Calculated properties

## rhombohedral K2RuW3O12 [R-3m]
r2SCAN results
magnetization M: 0.0 Bohr magnetons per atom

## rhombohedral CsTl2V3F12 [R-3m]
r²SCAN+U results
magnetization M: 0.3 Bohr magnetons per atom

## tetragonal HfTiSb [P4/nmm]
r2SCAN results
magnetization M: 0.0 Bohr magnetons per atom

## monoclinic MnTaTe4 [P2/m]
r²SCAN+rVV10 results
magnetization M: 0.7 Bohr magnetons per atom

## rhombohedral TlPuCl6 [R-3]
r²SCAN+rVV10 results
magnetization M: 0.4 Bohr magnetons per atom

## orthorhombic La2MnNbN5 [Cmc21]
r2SCAN results
magnetization M: 0.0 Bohr magnetons per atom

## orthorhombic cobalt(II) sulfate [Pmn21]
r²SCAN+U results
magnetization M: 0.0 Bohr magnetons per atom

## monoclinic Ag2MoO5 [C2/c]
r2SCAN results
magnetization M: 0.0 Bohr magnetons per atom

## monoclinic NaCa5O6 [C2/m]
r2SCAN results
magnetization M: 0.1 Bohr magnetons per atom

## monoclinic Li2MgRhO4 [P2/m]
r2SCAN results
magnetization M: 0.1 Bohr magnetons per atom

## cubic MnPd7 [Fm-3m]
r2SCAN results
magnetization M: 0.8 Bohr magnetons per atom

## Gd3UO4Br4 [Amm2]
r²SCAN+rVV10 results
magnetization M: 0.0 Bohr magnetons per atom